DFT results

Q: What does binary-encounter-Bethe (BEB) theory on Hartree-Fock orbitals with an ωB97M-V threshold give for gaseous HfCpCl3 (name: trichloro(cyclopentadienyl)hafnium) (remark: not checked against measurements; Hartree-Fock's electronic state may differ from DFT's)?
A: The electron-impact ionization rate coefficient (Maxwellian electrons, kT = 2 eV) is 4.6e-16 m³/s, the electron-impact ionization rate coefficient (Maxwellian electrons, kT = 3 eV) is 4.1e-15 m³/s, the electron-impact ionization rate coefficient (Maxwellian electrons, kT = 5 eV) is 2.8e-14 m³/s and the electron-impact ionization rate coefficient (Maxwellian electrons, kT = 10 eV) is 1.5e-13 m³/s.

Q: What does binary-encounter-Bethe (BEB) theory on Hartree-Fock orbitals with an ωB97M-V threshold give for gaseous Hf(SiMe3)(OMe)3 (name: trimethoxo(trimethylsilyl)hafnium) (remark: not checked against measurements; Hartree-Fock's electronic state may differ from DFT's)?
A: The electron-impact ionization rate coefficient (Maxwellian electrons, kT = 2 eV) is 9.8e-16 m³/s, the electron-impact ionization rate coefficient (Maxwellian electrons, kT = 3 eV) is 6.5e-15 m³/s, the electron-impact ionization rate coefficient (Maxwellian electrons, kT = 5 eV) is 3.9e-14 m³/s and the electron-impact ionization rate coefficient (Maxwellian electrons, kT = 10 eV) is 2e-13 m³/s.

Q: What does binary-encounter-Bethe (BEB) theory on Hartree-Fock orbitals with an ωB97M-V threshold give for gaseous PdBr (name: palladium monobromide) (remark: not checked against measurements; its ionization threshold is unsure; Hartree-Fock's electronic state may differ from DFT's)?
A: The electron-impact ionization rate coefficient (Maxwellian electrons, kT = 2 eV) is 5.7e-16 m³/s, the electron-impact ionization rate coefficient (Maxwellian electrons, kT = 3 eV) is 3.8e-15 m³/s, the electron-impact ionization rate coefficient (Maxwellian electrons, kT = 5 eV) is 2e-14 m³/s and the electron-impact ionization rate coefficient (Maxwellian electrons, kT = 10 eV) is 8.7e-14 m³/s.

Task: estimate the binary-encounter-Bethe (BEB) theory on Hartree-Fock orbitals with an ωB97M-V threshold result for gaseous Mo(NMe2)3 (name: tris(dimethylamido)molybdenum) (remark: not checked against measurements; Hartree-Fock's electronic state may differ from DFT's).
Answer: electron-impact ionization rate coefficient (Maxwellian electrons, kT = 2 eV) 1e-15 m³/s, electron-impact ionization rate coefficient (Maxwellian electrons, kT = 3 eV) 6.7e-15 m³/s, electron-impact ionization rate coefficient (Maxwellian electrons, kT = 5 eV) 3.9e-14 m³/s and electron-impact ionization rate coefficient (Maxwellian electrons, kT = 10 eV) 1.9e-13 m³/s